Computed values

[GFN1-xTB (tight binding)] Zr4S5Se3, free-standing 2D crystal, +1.6% biaxial strain in its plane: average electron effective mass = 1.34 m₀
[MACE-MPA-0 (machine-learned potential)] InNO4 in P3121: elastic constant C44 = 53.37 GPa, Poisson's ratio (Hill) = 0.292, polycrystalline longitudinal sound velocity = 5.784 km s⁻¹, speed of sound (shear waves, polycrystal) = 3.137 km s⁻¹, Debye temperature derived from elastic moduli = 474.8 K